DFT results

At the HSE level, a Lu atom occupying a Hf lattice site next to a Sn atom occupying a Hf lattice site in baddeleyite-type HfO$_{2}$ (ground-state configuration in each charge state) (remark: the supercell may bias an open shell's anisotropy; not checked against measurements) shows a variation in defect formation energy with Fermi level at the top of the valence band, charge state +1, isotropic volume change of -1.5% of 154 meV, a variation in defect formation energy with Fermi level at the top of the valence band, charge state +1, isotropic volume change of +1.5% of -175 meV, a formation enthalpy change of the defect in charge state +1 with -2% equibiaxial strain in the (001) plane, Fermi energy at the valence-band edge of 47 meV, a formation enthalpy change of the defect in charge state +1 with +2% equibiaxial strain in the (001) plane, Fermi energy at the valence-band edge of -197 meV, a change in defect formation energy at -1% strain under uniaxial stress along [100], charge state +1, Fermi level at the VBM of 10 meV and a change in defect formation energy at +1% strain under uniaxial stress along [100], charge state +1, Fermi level at the VBM of -27 meV.
At the HSE level, F on N's site next to a vacancy of Ga in wurtzite GaN (space group P63mc) (in its lowest form at each charge) (remark: not checked against measurements) shows a variation in defect formation energy with Fermi level at the top of the valence band, charge state -1, isotropic volume change of -1.5% of 82 meV, a variation in defect formation energy with Fermi level at the top of the valence band, charge state -1, isotropic volume change of +1.5% of -99 meV, a formation enthalpy change of the defect in charge state -1 with -2% equibiaxial strain in the (001) plane, Fermi energy at the valence-band edge of 65 meV, a formation enthalpy change of the defect in charge state -1 with +2% equibiaxial strain in the (001) plane, Fermi energy at the valence-band edge of -367 meV, a change in defect formation energy at -1% strain under uniaxial stress along [100] for charge state -1, most favorable orientation, Fermi level at the VBM of -18 meV and a change in defect formation energy at +1% strain under uniaxial stress along [100] for charge state -1, most favorable orientation, Fermi level at the VBM of -71 meV.
At the HSE level, B on Si's site next to interstitial K in α-quartz SiO2 (space group P3221) (in its lowest form at each charge) (remark: depends on the cell's size; not checked against measurements) shows a change in defect formation energy at -1.5% volumetric strain under hydrostatic deformation, charge state 0 of 72 meV, an E$_{form}$(ε = -1%) − E$_{form}$(ε = 0), uniaxial σ ∥ [100], q = 0, lowest-energy orientation of 4 meV and an E$_{form}$(ε = +1%) − E$_{form}$(ε = 0), uniaxial σ ∥ [100], q = 0, lowest-energy orientation of -76 meV.
At the HSE level, Ca on Al's site next to interstitial Cu in alpha-Al2O3 (space group R-3c) (in its lowest form at each charge) (remark: the supercell may bias an open shell's anisotropy; not checked against measurements) shows a variation in defect formation energy with Fermi level at the top of the valence band, charge state +1, isotropic volume change of -1.5% of 574 meV, a variation in defect formation energy with Fermi level at the top of the valence band, charge state +1, isotropic volume change of +1.5% of -560 meV, a formation enthalpy change of the defect in charge state +1 with -2% equibiaxial strain in the (001) plane, Fermi energy at the valence-band edge of 1085 meV, a formation enthalpy change of the defect in charge state +1 with +2% equibiaxial strain in the (001) plane, Fermi energy at the valence-band edge of -804 meV, a change in defect formation energy at -1% strain under uniaxial stress along [100] for charge state +1, most favorable orientation, Fermi level at the VBM of 173 meV and a change in defect formation energy at +1% strain under uniaxial stress along [100] for charge state +1, most favorable orientation, Fermi level at the VBM of -160 meV.